DFT results

[r2SCAN meta-GGA] TaCo2B(010) surface [#14], outermost layer 2 Co, subsurface TaB: surface energy = 3.4 J/m²
[r2SCAN meta-GGA] wurtzite beryllia [#186], H_i–Li_Be: metastable transition level above valence band (0/-1) = 6.21 eV, metastable transition level above valence band (-1/-2) = 4.75 eV
[r2SCAN meta-GGA] Sc3ZrO6(001) surface [#11], outermost layer O, subsurface ScO: work function = 3.1 eV
[r²SCAN+rVV10] BiGe4Te5(011) surface [#71], outermost layer half a plane of Te, subsurface Ge, Te and Ge: outer atoms move out from slab middle (Te) = 0.05 Å